## Cu2CdGeTe3S in Cm
a calculation of effective masses (r2SCAN on HSE06's structure, without spin-orbit coupling) results
m*e along the lightest axis: 0.15 m₀
maximum directional electron effective mass: 0.16 m₀
electron density-of-states effective mass: 0.15 m₀
energy separation to the next conduction band at the CBM: 1.45 eV
minimum energy separation to the next conduction band for states near the CBM: 1.35 eV
absolute CBM offset between spin channels: 0.00 eV